DFT (PBEsol) run on BaAgSn (P213) (remark: without LO-TO splitting) finished: highest phonon wavenumber at q = 0 (without LO–TO splitting) = 187 cm-1
r2SCAN meta-GGA run on Al1 As3 Ga6 P4 (Imm2, #44), Si-for-P substitution (site 2 of 4), site fraction 1/8 finished: energy of substitution = 1.9 eV